DFT results

We ran DFT (r2SCAN) on Ga in dilute solid solution in Ta$_2$TiC$_3$ (space group Immm) and found that its heat of solution of Ga is 2.59 eV, its heat of solution of Ga at saturation is 2.59 eV and its change of volume by one atom of Ga is 0.8 Å³. We ran DFT (r2SCAN) on Ga in dilute solid solution in PdNiSi$_2$ (space group P2$_1$/m) and found that its heat of solution of Ga is -0.22 eV, its heat of solution of Ga at saturation is 0.11 eV, its change of volume by one atom of Ga is 1.6 Å³ and its excess of the heat at saturation over that from the element is 0.33 eV.